When GaAl4P5 (R3m) is calculated with PBE, the volume is 20.9 Å³ per atom. We ran PBEsol on indium gallium aluminum phosphide (InGa2Al3P6) (Pm) (+1.5% biaxial strain in the (010) plane) and found that its mh* (harmonic average over directions) is 0.302 mₑ, its E_strained − E_unstrained is 4.815 meV atom⁻¹ and its mean in-plane stress (negative in compression) is 2.479 GPa.